DFT-r2SCAN predicts that vanadium(III) nitride (VN) [P6_3/mmc, hexagonal] (constrained to the MoN lattice) has an electronic DOS in a window of about ±0.2 eV centered on the Fermi energy of 0.446 states/eV per atom and an avg. Fermi velocity vF of 2.692 10⁵ m/s. DFT-PBEsol gives HfNbC2 [P4/mmm, tetragonal] an electronic DOS in a window of about ±0.2 eV centered on the Fermi energy of 0.305 states/eV per atom and an avg. Fermi velocity vF of 6.962 10⁵ m/s. DFT-PBEsol predicts that Heusler MnCo2Si [Fm-3m, cubic] has an electronic DOS in a window of about ±0.2 eV centered on the Fermi energy of 0.300 states/eV per atom, an avg. Fermi velocity vF of 5.208 10⁵ m/s, a spin polarization around the Fermi energy of 97.05 %, a maximum atom-resolved spin moment of 2.935 Bohr magnetons, a direction-averaged Drude plasma frequency of 4.671 eV and a product of resistivity and electron mean free path, averaged over directions of 12.74 10⁻¹⁶ Ω m². In the lab, it shows an ordered moment of 3.57 μB (Heusler, for Mn). DFT-PBE gives Li2VTe2 [P-4m2] an electronic DOS in a window of about ±0.2 eV centered on the Fermi energy of 0.494 states/eV per atom, a spin polarization around the Fermi energy of 99.99 % and a maximum atom-resolved spin moment of 2.567 Bohr magnetons. DFT-PBEsol gives RuCoB2 [I-4m2, tetragonal] (constrained to the FeCoB2 lattice) an electronic DOS in a window of about ±0.2 eV centered on the Fermi energy of 0.573 states/eV per atom. DFT-r2SCAN predicts that CoTiF6 [Fm-3m] (on the lattice of CoZrF6) (remark: doubtful: the run may have ended in a false, metastable or unconverged electronic or spin state) has an electronic DOS in a window of about ±0.2 eV centered on the Fermi energy of 0.953 states/eV per atom. DFT-PBE gives Mn2Ni4InSb [R-3m, rhombohedral] ((0001) biaxial strain, ε∥ = +1%, ε⊥ = 0) an electronic DOS in a window of about ±0.2 eV centered on the Fermi energy of 0.643 states/eV per atom, a spin polarization around the Fermi energy of -27.23 %, a maximum atom-resolved spin moment of 3.640 Bohr magnetons, an E_strained − E_unstrained of 2.616 meV atom⁻¹ and a mean in-plane stress (negative in compression) of 3.062 GPa. LDA+SOC gives rock-salt indium mononitride [Fm-3m, cubic] ((001) in-plane biaxial strain of +1.6%) (remark: doubtful) an electronic DOS in a window of about ±0.2 eV centered on the Fermi energy of 0.018 states/eV per atom. DFT-PBEsol gives TlGaAs2 [P4/mmm] an electronic DOS in a window of about ±0.2 eV centered on the Fermi energy of 0.386 states/eV per atom and an avg. Fermi velocity vF of 8.761 10⁵ m/s. DFT-r2SCAN predicts that AuGaTe2 [C2/m, monoclinic] has an electronic DOS in a window of about ±0.2 eV centered on the Fermi energy of 0.466 states/eV per atom and an avg. Fermi velocity vF of 8.439 10⁵ m/s. RPBE predicts that CoCuGe2 [Pnnm, orthorhombic] (constrained to the IrCuGe2 lattice) has an electronic DOS in a window of about ±0.2 eV centered on the Fermi energy of 0.665 states/eV per atom. DFT (LDA) gives AgAlTe2 [P3m1] an electronic DOS in a window of about ±0.2 eV centered on the Fermi energy of 0.193 states/eV per atom and an avg. Fermi velocity vF of 2.917 10⁵ m/s.